When C₂₄H₁₂Cl₄N₄O₂S₈ in P1̄, no. 2 (at 6 GPa) is calculated with rVV10, the calculated bandgap is 0.0 eV. When Ir₈Cu in I4/mmm, no. 139 is calculated with r2SCAN+rVV10, the calculated bandgap is 0.0 eV. When NaBaHgBi in F4̄3m, no. 216 (+1% biaxial strain in the (111) plane) is calculated with HSE06, the calculated bandgap is 1.0 eV. When K₂Au₂ZrTe₄ in C2, no. 5 is calculated with HSE06, the calculated bandgap is 0.9 eV. When Al₆Si₅ in R3̄c, no. 167 is calculated with TPSSh, the calculated bandgap is 1.0 eV. We ran LDA on Mg₃Sn₂ZnO₆ in P4mm, no. 99 and found that its calculated bandgap is 1.4 eV. When NaCl-type GaTe (+1.5% uniaxial strain along [001]) is calculated with HSE06, the calculated bandgap is 0.0 eV. In the lab, unstrained GaTe (C2/m) shows a band gap of 1.69 eV (298 K). When Pt₃Rh₃Al₂ in Pmmm, no. 47 (on the lattice of Pt3Cu3Al2) is calculated with HSE06, the calculated bandgap is 0.0 eV. We ran r2SCAN+SOC on SrAg₄Zn in P6̄m2, no. 187 (+3% biaxial strain in the (0001) plane, other dimensions held) and found that its calculated bandgap is 0.0 eV. We ran r2SCAN+rVV10 on C₆H₁₀INO₂ in P1̄, no. 2 and found that its calculated bandgap is 4.0 eV. When CaSrSc₄O₈ in P3̄1m, no. 162 is calculated with PBEsol, the calculated bandgap is 3.4 eV. When Mg2Cd3Se5 in I-4m2 is calculated with r2SCAN+D4, the calculated bandgap is 1.8 eV. When Ca₅S₄Se in C2/m, no. 12 (+1.5% shear strain between [001] and [010]) is calculated with HSE06, the calculated bandgap is 3.2 eV. When chalcopyrite CdSnP₂ in I4̄2d, no. 122 (-2% biaxial strain in the (100) plane) is calculated with B3PW91, the calculated bandgap is 1.5 eV. In the lab, unstrained CdSnP2 (chalcopyrite, I-42d) shows a band gap of 1.15 eV. When Hf₄IrRhCo₂ in Amm2, no. 38 is calculated with PBEsol, the calculated bandgap is 0.0 eV. When V2TiSi2C5 in P3m1 is calculated with rSCAN, the calculated bandgap is 0.0 eV. We ran PBEsol on Tl₂IrBr₅ in P4/mmm, no. 123 and found that its calculated bandgap is 0.0 eV. When Hg₄SnSe₂Te₃ in R3m, no. 160 is calculated with HSE06, the calculated bandgap is 0.0 eV. We ran PBEsol on Ta4CrW3N4 in I4mm (-1.5% biaxial strain in the (001) plane) and found that its calculated bandgap is 0.0 eV. We ran LDA on IrB in P-6m2 and found that its calculated bandgap is 0.0 eV. When MgZnSn in P63/mmc (on the lattice of MgZnGe) is calculated with HSE06, the calculated bandgap is 0.0 eV. We ran HSE06+D3 on InSiS₃ in P3̄1m, no. 162 (+3% uniaxial strain along [1-100]) and found that its calculated bandgap is 2.2 eV. We ran r²SCAN on Sr₃WS₆ in C2/m, no. 12 and found that its calculated bandgap is 0.6 eV. When VMo3SSe7 in Pm is calculated with TM, the calculated bandgap is 0.0 eV.